Crystal, System, Method, Remark, Change in surface dipole moment per simulation cell upon adsorption (positive when its positive end faces outward) [e Å], Zero-point energy (ZPE) contribution to the adsorption energy [eV], "Harmonic entropy change of adsorption, ΔS_ads(250 °C, 1 bar) [J/(mol K)]"
a-SiO2 with an OH site density of 4.1 sites/nm², "Si(NCO)4 adsorbed, supercell area of 1.45 nm²", r2SCAN+rVV10, one patch of a glass that a learned potential made; the reference surface relaxed to a lower form; the slab has a lower form, -0.13, 0.06, -227